Calculated properties

Ca$_2$CuSr (P4mm) by PBEsol -> orientation-averaged ρλ product 19.00 10⁻¹⁶ Ω m², in-plane ρλ product 19.46 10⁻¹⁶ Ω m², ρ$_0$ × λ (∥ c) 18.14 10⁻¹⁶ Ω m², VRH Poisson's ratio 0.268, polycrystalline longitudinal elastic wave velocity v$_l$ 3.671 km s⁻¹, polycrystalline transverse sound velocity 2.066 km s⁻¹
Cu$_3$F$_2$Se (Immm), keeping the Ag$_3$SeF$_2$ lattice by PBEsol -> min. optical phonon freq. at Γ (imag. as negative) -54.29 1/cm
AsBIn$_3$P$_3$ (R3m) by r2SCAN+D3(BJ)-ATM -> atomic volume 22.7 Å^3/atom
GeHgSr$_2$ (Fm$\bar{3}$m) by PET-OMAD-S (machine-learned potential) -> modulus of rigidity (Hill average) 24.86 GPa, VRH Young's modulus 60.51 GPa, c$_{11}$ 70.21 GPa, c$_{12}$ 18.32 GPa, c$_{44}$ 24.17 GPa, VRH Poisson's ratio 0.217
Ti2Ge (P4/nmm) by vdW-DF2 -> DOS within ~0.2 eV of E$_F$ 1.013 states/eV per atom
La2Ir (P-3m1) by PBEsol -> atomic volume 33.3 Å^3/atom
B$_4$W (P6$_3$/mmc) by HSE06 -> formation enthalpy -0.25 eV/atom
Pb$_3$Se$_4$ (Pbam) by SevenNet-0 (machine-learned potential) -> K$_0$ 17 GPa
ScIn4N5 (I4/m) by MN12-SX -> computed direct band gap 1.879 eV
N$_2$ScZr (P4/mmm), -1.5% uniaxial strain parallel to [110] by r2SCAN -> min. optical phonon freq. at Γ (imag. as negative) 240.5 1/cm
CdHg$_2$S$_5$Zn$_2$ (R3m) by r2SCAN -> min. optical phonon freq. at Γ (imag. as negative) 20.56 1/cm, lattice thermal conductivity perpendicular to the c axis at 300 K 1.896 W/(m K)
S$_6$Sn$_2$Te (P$\bar{3}$1m) by PBEsol+D3(BJ) (remark: doubtful: the gap is so narrow that the bands may be inverted) -> conduction-band effective mass 0.40 m_e
GeN$_2$OSi (Cc) by SCAN0 -> computed direct band gap 6.550 eV
Ti7MnGe4 (C2/m) by PBEsol -> formation enthalpy -0.66 eV/atom
Ba$_4$SSe$_3$ (Cmmm), +1.2% isotropic strain within the (100) plane by r2SCAN+SOC -> atomic volume 36.4 Å^3/atom
BiCrO$_4$ (C2/c) by AM05 -> computed band gap 0.00 eV